Computed values

formula & symmetry & system & functional & volume [Å³ per atom] \\
\hline
Au-Ag-Ga compound AuAgGa2 & Fm-3m, cubic & P = 6 GPa & DFT-PBE & 17 \\
Ta-W-Mo compound TaWMo & P3m1, trigonal & - & MACE-MPA-0 (machine-learned potential) & 17 \\
indium gallium aluminum oxide (In2GaAlO6) & Cm, monoclinic & (001)-plane biaxial strain: +3% & DFT-PBEsol & 12 \\
Pb2CdSn3Te6 & P4/mmm & - & MACE-MPA-0 (machine-learned potential) & 33 \\
Na-Ba-Sc compound NaBa6Sc & P-6m2, hexagonal & - & PET-MAD-S 1.6 (machine-learned potential) & 52 \\
Na2Mn2PAs & P4mm, tetragonal & alternating spin-up and spin-down (110) planes & DFT-PBEsol & 17 \\
Mo4SSe7 & Pm, monoclinic & - & PBE+D3(BJ) & 19 \\
Sn3GeO8 & I-42m, tetragonal & - & PET-OMat-S (machine-learned potential) & 11 \\
SnSi3CGe3 & Cm, monoclinic & (001)-plane biaxial strain: -0.75% & DFT-PBE & 20 \\
tin lead germanide (SnPb2Ge3) & I-4m2, tetragonal & - & DFT-PBEsol & 31 \\
yttrium gallium carbide (Y3GaC) & Pm-3m, cubic & - & PET-MAD-S 1.6 (machine-learned potential) & 23 \\
hafnium titanium nitride (HfTi7N8) & P2/m, monoclinic & - & GFN1-xTB (tight binding) & 9 \\